[transition-state theory on r²SCAN+rVV10] non-crystalline Hf2Si2O5N2, reaction Hf-N + HCl → Hf-Cl + H-N of one molecule with one Hf-N bond, at one 2.12 Å bond picked for a low transition state, with the attacked Hf bonded to 3 O and 2 N, and the leaving N to 1 Si and 2 Hf at angles of 99° and 135° to the bond (remark: not checked against measurements; a learned potential made the glass; the search is unsure in glasses with a metal; the attacked bond doesn't fully break; no tunnelling or back reaction): lg k at 400 °C (rate constant k in s⁻¹, reactant molecule already beside the bond) = 9.8, log10 of the rate in s⁻¹, normalized per bond, at the equilibrium gas loading for 1 bar and 400 °C = 0.1, lg k at 900 °C (rate constant k in s⁻¹, reactant molecule already beside the bond) = 11.0, log10 of the rate in s⁻¹, normalized per bond, at the equilibrium gas loading for 1 bar and 900 °C = 2.4
[ωB97M-V/SMD//B3LYP-D4] the first intermediate in the aqueous cleavage of the Si-N bond of Si(NH2)2(OH)-N(SiH3)2 (a cluster model of silicon nitride) by H2PO4⁻, 3 further explicit waters, etchant at 1 mol/L, associative path; at this point: adduct: Si–N(leaving group) Wiberg bond index = 0.68, IAO atomic charge at the Si centre = 1.75 e, leaving N atom charge (IAO) = -1.34 e
[transition-state theory on r²SCAN+rVV10 with PBEsol's prefactor] a single Nb adatom on Ru(10-10) (remark: this method missed its lab check on barriers; the slab's magnetism may be an artefact): hop frequency per pathway in the easiest direction at 25 °C = 7.4e+07 s⁻¹, hop frequency per pathway in the easiest direction at 100 °C = 6.9e+08 s⁻¹, hop frequency per pathway in the easiest direction at 250 °C = 8.9e+09 s⁻¹, hop frequency per pathway in the easiest direction at 400 °C = 3.6e+10 s⁻¹
[HSE06-D3(BJ)//r²SCAN+rVV10 with a CCSD(T) cluster correction] α-cristobalite SiO2(101) with 4.9 single silanols per nm², reaction O-SiH2Me* + H2O → O-SiHMe(OH)* + H2 (co-reactant's ligand exchange; following O-H* + SiH3Me → O-SiH2Me* + H2; the grafted Si is bonded to one O of the surface), 1.63 nm² cell (remark: r2SCAN+rVV10 missed its lab check on barriers): energy barrier relative to the adsorbed reactants = 1.60 eV, energy of the transition state with respect to the infinitely separated reactants = 0.98 eV, reverse barrier height measured from the adsorbed product state = 2.40 eV
[rev-vdW-DF2] N2H4 adsorbed on C6H6-precovered Mo(321) with 1.2 C6H6 per nm², 1.67 nm² cell (remark: this method missed its lab check on clean surfaces): adsorbate binding energy (negative = attractive) = -1.75 eV
[harmonic transition-state theory on rev-vdW-DF2] reaction Ni(iPr-dad)2* → Ni(CH3CH(CH3)NCHCHNC(CH3)CH3)(iPr-dad)* + H* on Ni/Si-terminated NiSi(111) precovered with 3.9 Cl per nm², 1.54 nm² cell, iPr-dad: 1,4-diisopropyl-1,4-diazabutadiene (remark: this method missed its lab check on clean surfaces' barriers; includes a transfer of charge that depends on the cell, and is probably overstated; the layer rearranges into a higher form than its reference, and a lower one may exist; the search may have missed a lower arrangement of the layer; may be too fast, as any rise to the separated fragments isn't counted): lg(k_fwd/s⁻¹) at 200 °C = 6.8, lg(k_fwd/s⁻¹) at 300 °C = 7.6, lg(k_fwd/s⁻¹) at 400 °C = 8.2
[r2SCAN] Si₂Ge-back-bonded Ge dangling bond near the interface of SiO2 with strain-free Si0.5Ge0.5(001), 1.4 Å into the Si0.5Ge0.5 from interface 1, total charge 0, reaction: Ge• + HF → Ge-F + H (remark: one path at one site in one model; the released atom ends up bonded, not free; not checked against measurements): initial-state energy, E_IS, with the lone neutral dangling bond and HF in the gas phase as the energy zero = -0.25 eV, E_TS − E(DB⁰) − E(HF, gas) = 1.46 eV, ΔE_FS vs. DB⁰ + HF(g) = 0.26 eV
[rev-vdW-DF2] the reaction Co(iPr-amd)2* → Co(CH3CH(CH3)NC(CH3)NC(CH3)CH3)(iPr-amd)* + H* on Co/Si-terminated CoSi(100) precovered with 20.5 Co per nm², 1.56 nm² cell, iPr-amd: N,N'-diisopropylacetamidinate (remark: this method missed its lab check on clean surfaces' barriers): forward barrier E_a,fwd, referenced to the adsorbed reactant = 0.75 eV, E_TS relative to the gas-phase reactant = -4.22 eV, TS energy shift, covered minus clean surface, gas-referenced = -0.65 eV
[r²SCAN+rVV10 on r²SCAN geometries] Mo atom inserted into amorphous Y2Si2O7, charge +2, Fermi level at mid-gap, mean over cells' lowest sites (remark: not checked against measurements; a learned potential made the glass): solution energy referenced to bulk Mo = 2.20 eV, incorporation energy relative to an isolated Mo atom = -3.79 eV
[PBEsol] a single Co adatom on Cu(111) with Cr in a quarter of its top layer (remark: functionals disagree on its spin; the added element's arrangement is assumed): d_min(adatom–Cu) at the saddle point of the lowest-energy hopping path = 2.27 angstrom, transition-state height above the clean surface's topmost atom, for the lowest-barrier hop = 1.54 angstrom, net atomic charge from Bader analysis at the saddle of the easiest hop = 0.04 e, adatom spin moment magnitude (Hirshfeld) at the lowest-barrier hopping saddle point = 1.78 μ_B
[r2SCAN] amorphous In-Zn mixed oxide with a molar In-to-Zn ratio of 2:1, In atom (bonded to 6 O; to 5 O without the defect; 3.70 Å from the defect) at an O vacancy (charge +2; the missing O was bonded to 4 In and 1 Zn; nearest metals Zn at 2.3 Å, In at 2.4 Å, In at 2.4 Å, In at 2.5 Å and In at 2.8 Å) (remark: such values missed their lab check, which had only other elements; a learned potential made the glass; includes a lasting rearrangement of the glass): ¹¹⁵In NQCC (C_Q) = 165 MHz, electric field gradient asymmetry parameter = 0.32
[r²SCAN+rVV10] amorphous TeO2, reaction Te-O + NH3 → Te-NH2 + H-O of one molecule with one Te-O bond, at one 1.84 Å bond picked for a low transition state, with the attacked Te bonded to 4 O, and the leaving O to 1 Te (remark: barely checked against measurements; a learned potential made the glass; probably about 0.2 eV too low, to judge by coupled cluster on molecules; the attacked bond doesn't fully break): ΔE‡ (relative to the separated gas molecule and glass) = 0.95 eV, E_act with respect to the molecule's most favorable state next to the bond = 0.82 eV
[r²SCAN+rVV10] β-ZrF4(100) with one added ZrF4 unit, reaction Zr(OiPr)2* + F* + iPrOH(g) → Zr(OiPr)3* + HF(g) at the added Zr atom (originally bonded to 6 F), 1.54 nm² cell (remark: not checked against measurements; a state may be metastable): ΔE of ligand uptake = 0.43 eV
[r2SCAN] Be-doped GaAlAs2 (P-4m2, 6.25% of Al sites substituted, 6.8×10²⁰ cm⁻³), ordered alloy, periodic array of neutral dopants, at the undoped r2SCAN lattice, no spin-orbit coupling (remark: the same calculation in HSE06 missed its lab check): Drude optical mass parallel to c for the rigid valence bands of the undoped host with the same number of holes = 0.482 m0, rigid-band in-plane (⊥ c) optical effective mass of the undoped host at the same hole density = 0.485 m0
[RPBE] diffusion of the pair of substitutional Mg and a vacancy on Si sites along the (131) twin boundary in C54 TiSi2, with a the shortest axis and c the longest (remark: not checked against measurements): migration activation energy E_a,m parallel to [10-1] = 1.52 eV, migration energy in the plane, orthogonal to [10-1] = 2.32 eV, excess migration barrier over bulk for the easiest direction = 0.51 eV, migration barrier in the easiest direction minus the bulk's, plus the segregation energy = -1.11 eV
[r2SCAN] Au_Ni in a-Ni60Nb40, mean over sites (remark: a learned potential made the glass): q_Bader(Au) = -1.17 e, Bader region volume of the Au atom = 19.8 Å3, magnetic moment of the gold atom, m(Au) = 0 μ_B, separation of the gold atom from its closest neighbor = 2.48 angstrom